r2SCAN gives monoclinic Al3B8CuMn8 (P2/m) a largest atomic moment of 2.61 μB, a magnetisation of 0.00 T, a size of the spin polarisation at Fermi level of 0.00 % and a lead of parallel spins over the best other order of -62 meV per magnetic atom. r2SCAN+U gives monoclinic O5Ti3 (C2) a largest atomic moment of 0.59 μB, a magnetisation of 0.00 T and a lead of parallel spins over the best other order of -22.1 meV per magnetic atom.